Sr2(BH4)I3 (Pm) by DFT-r2SCAN → density ρ 3.58 g/cm^3, crystal binding energy relative to isolated atoms 3.40 eV/atom
Bi$_2$Se$_3$ (Imm2, No. 44) by r2SCAN+rVV10 → density ρ 7.12 g/cm^3, crystal binding energy relative to isolated atoms 3.00 eV/atom [experiment: Bi2Se3 (R-3m): cohesive energy 2.62 eV per atom (heats of formation); Bi2Se3 (hexagonal, R-3m): density 7.5 g/cm³ (298 K)]
Re2B3 (R-3m) by DFT-r2SCAN → density ρ 13.95 g/cm^3, signed distance to the hull of all other phases (positive above) 146 meV/atom, crystal binding energy relative to isolated atoms 7.01 eV/atom, N(E$_F$) 0.38 per eV per atom
Li$_6$O$_5$Zn$_2$ (C2/m, No. 12) by r2SCAN+rVV10 → density ρ 3.37 g/cm^3, signed distance to the hull of all other phases (positive above) 46 meV/atom, crystal binding energy relative to isolated atoms 3.98 eV/atom
PPb (R3m, No. 160) by DFT-r2SCAN → density ρ 6.61 g/cm^3, signed distance to the hull of all other phases (positive above) 20 meV/atom, crystal binding energy relative to isolated atoms 3.13 eV/atom
PbAl2S4 (I4) by r2SCAN+rVV10 → density ρ 4.03 g/cm^3, signed distance to the hull of all other phases (positive above) 31 meV/atom, crystal binding energy relative to isolated atoms 4.37 eV/atom [experiment: PbAl2S4 (tetragonal): density 4.05 g/cm³ (X-ray density)]
AsRhS (P2$_1$3, No. 198) by r2SCAN+rVV10 → density ρ 7.18 g/cm^3, signed distance to the hull of all other phases (positive above) 7 meV/atom, crystal binding energy relative to isolated atoms 4.75 eV/atom [experiment: AsRhS (pyrite type, Pa-3): density 7.22 g/cm³ (298 K, X-ray density)]
pyrite-type MgTe$_2$ (Pa$\bar{3}$, No. 205) by r2SCAN+rVV10 → density ρ 5.31 g/cm^3, signed distance to the hull of all other phases (positive above) -29 meV/atom, crystal binding energy relative to isolated atoms 2.99 eV/atom
Hg$_4$Pd$_2$PrTl$_3$ (Amm2, No. 38) by DFT-PBEsol → density ρ 13.15 g/cm^3, N(E$_F$) 0.44 per eV per atom
NiBi2 (Fm-3m) by r2SCAN+rVV10 → density ρ 11.10 g/cm^3, signed distance to the hull of all other phases (positive above) 89 meV/atom, crystal binding energy relative to isolated atoms 3.25 eV/atom, N(E$_F$) 0.38 per eV per atom
Be$_3$Co$_3$Cu$_2$Si (I4mm, No. 107) by DFT-r2SCAN → density ρ 7.02 g/cm^3, crystal binding energy relative to isolated atoms 4.49 eV/atom, N(E$_F$) 0.23 per eV per atom
Cu$_2$Te$_2$Tl (I4/mmm, No. 139) by DFT-r2SCAN → density ρ 7.79 g/cm^3, signed distance to the hull of all other phases (positive above) -31 meV/atom, crystal binding energy relative to isolated atoms 3.08 eV/atom, N(E$_F$) 0.33 per eV per atom